* Ti2ZnGe3 (space group Amm2), (110) surface, 7.7 Å film: DFT-LDA (remark: doubtful: it includes the strain energy of another functional's geometry) surface energy σ 1.59 J/m2